Calculated properties

1. hexagonal Ca4Mg3H14 in P-62m: HSE06 hybrid DFT calculated E_g 4.2 eV
2. tetragonal SrB2Se4 in I422: G0W0 with the Bethe-Salpeter equation (from r2SCAN) lowest zero-momentum exciton energy E_X (G0W0/BSE) 3.22 eV, calculated exciton binding energy E_b accounted for in the optical band gap 0.19 eV
3. tetragonal Ba8Y4CuMo3O24 in I4/m: r2SCAN+U+rVV10 largest local moment 0.71 μ_B, J_s 0.00 T, lowest energy among non-FM spin configurations, referenced to FM -8 meV per magnetic atom
4. orthorhombic GaOF in Pnma: G0W0 with the Bethe-Salpeter equation (from r2SCAN) calculated E_g^opt (G0W0+BSE) 5.40 eV, lowest zero-momentum exciton energy E_X (G0W0/BSE) 5.40 eV, calculated exciton binding energy E_b accounted for in the optical band gap 0.52 eV
5. monoclinic Ga8O5(BO4)(BO3)3 in Cm: G₀W₀@r2SCAN (with r2SCAN's spin-orbit coupling added) calculated E_g^dir (G0W0+SOC) 6.00 eV, calculated difference between the direct and fundamental band gaps (G0W0+SOC) 0.02 eV
6. tetragonal Ti2NbAl5 in P4/mbm: r2SCAN meta-GGA compression modulus 127 GPa
7. Tl2MnSnTe4 in I-42m: HSE06 hybrid DFT calculated lowest direct bandgap 0.94 eV, bandgap calculated with spin–orbit coupling (SOC) 0.78 eV
8. monoclinic LiHC2O2 in P21/c: r2SCAN+rVV10 compression modulus 22 GPa
9. rhombohedral Bi3ScO6 in R-3, start: r²SCAN: GW (G₀W₀@r2SCAN) calculated E_g 3.2 eV
10. orthorhombic barium bromate (Ba(BrO3)2) in Fdd2: r2SCAN meta-GGA magnetic moment 0.0 μB/atom
11. trigonal Mg3Se2S in P-3m1: diffusion Monte Carlo on cohesion (with LDA's fixed nodes) atomisation energy per atom calculated with diffusion QMC 3.68 eV per atom
12. (0 0 1) tetragonal Ag2BeSnSe4 surface in I-42m: r2SCAN+rVV10 E_surf 0.5 J/m2